Simulation summary

formula & case & functional & remark & result \\
\hline
reaction Si(GeH3)F2-H + F⁻ (Si-H cleavage, aqueous, SiGe cluster model) & with 3 extra explicit water molecules and 1 M etchant, via an associative route & ωB97M-V/SMD//B3LYP-D4 & this method missed its lab check; no saddle was found, so a constrained structure stands in for it; in ωB97M-V/SMD it lies below a neighboring minimum, so is no barrier from that side & ΔG‡(TS1) vs. separated reactants (Si–F formation, 25 °C) 33.0 kJ/mol \\
Si–O bond rupture in SiH3-OH on reaction with HF in aqueous medium & with 3 extra explicit water molecules and 1 M etchant, via an associative route & ωB97M-V/SMD//B3LYP-D4 & this method missed its lab check; in ωB97M-V/SMD it lies below a neighboring minimum, so is no barrier from that side & free energy of activation from the separated reactants to the first transition state at 25 °C (Si–F bond formation with 2 hydrogen transfers) 52.6 kJ/mol; G(TS2, 2 H transfers) − G(separated reactants) at 25 °C 52.9 kJ/mol \\
breaking of the Si-O bond in a cluster model of SiO2, Si(OH)3-OSi(OH)3, on reaction with H3PO4 in the aqueous phase & with 3 extra explicit water molecules and 1 M etchant, via an associative route & LC-ωPBE-D3(BJ)/SMD//B3LYP-D4 & this method missed its lab check; in ωB97M-V/SMD it lies below a neighboring minimum, so is no barrier from that side & ΔG‡(TS1) vs. separated reactants (Si–O formation, 25 °C) 58.3 kJ/mol; TS2 free energy referenced to the free reactants (H-transfer step, T = 25 °C) 65.9 kJ/mol; relative Gibbs energy of TS3 (Si-O scission, 25 °C, separated reactants = 0) 73.6 kJ/mol \\
cleavage of the B–O bond in the borosilicate glass model cluster BF2-OSi(OH)3 by aqueous H3PO4 & with 3 extra explicit water molecules and 1 M etchant, via an associative route & LC-ωPBE-D3(BJ)/SMD//B3LYP-D4 & this method missed its lab check; no saddle was found, so a constrained structure stands in for it & ΔG_TS1 referenced to the separate reactants (B–O bond making and H transfer, T = 25 °C) 17.6 kJ/mol; relative Gibbs energy of TS3 (B-O scission, 25 °C, separated reactants = 0) 43.9 kJ/mol \\
Si-O bond breaking by HF(aq) together with H3O⁺(aq) in a cluster model of HSQ (SiH3-OSiH3) & microsolvated by 3 additional H2O, c(preassociated etchant) = 1 mol/L, associative path & ωB97M-V/C-PCM//B3LYP-D4 & this method missed its lab check; in ωB97M-V/SMD it lies below a neighboring minimum, so is no barrier from that side & free energy of activation from the separated reactants to the first transition state at 25 °C (Si–F bond formation with 2 hydrogen transfers) 63.4 kJ/mol; TS2 free energy referenced to the free reactants (H-transfer step, T = 25 °C) 58.8 kJ/mol \\
aqueous cleavage of the Si-N bond of Si(SiH3)(NH2)2-NHSiH3 (a cluster model of silicon-rich nitride) by H3PO4 & with 3 extra explicit water molecules and 1 M etchant, via an associative route & LC-ωPBE-D3(BJ)/SMD//B3LYP-D4 & this method missed its lab check; no saddle was found, so a constrained structure stands in for it & ΔG_TS1 referenced to the separate reactants (Si–O bond making and H transfer, T = 25 °C) 8.4 kJ/mol; fourth transition-state free energy with respect to infinitely separated reactants (silicon–nitrogen bond cleavage, 25 °C) -28.4 kJ/mol \\
OH⁻-induced splitting of GeF3-SnH3 (GeSn model cluster) at its Ge–Sn bond under aqueous conditions & with 3 extra explicit water molecules and 1 M etchant, via an associative route & ωB97M-V/SMD//B3LYP-D4 & this method missed its lab check; no saddle was found, so a constrained structure stands in for it & ΔG_TS1 referenced to the separate reactants (Ge–O bond making and H transfer, T = 25 °C) 38.9 kJ/mol \\
aqueous cleavage of the Ge-O bond of GeH2(GeH3)-OH (a cluster model of germanium) by F⁻ & with 3 extra explicit water molecules and 1 M etchant, via an associative route & ωB97M-V/C-PCM//B3LYP-D4 & this method missed its lab check; no saddle was found, so a constrained structure stands in for it & ΔG‡(TS1) vs. separated reactants (Ge–F formation, 25 °C) 59.3 kJ/mol; ΔG‡(TS2) with respect to the separated reactants for Ge–O bond scission at 25 °C 83.6 kJ/mol \\